S in place of one Si atom 4.4 Å below the Si-terminated C54-TiSi2(111) surface, axes a < b < c / rev-vdW-DF2 (remark: this method missed its lab check on pure metals; the clean surface is partly reconstructed) / reaction energy for substituting S for Si, consuming H$_2$S(g) and releasing H$_2$(g) and Si(s): -0.14 eV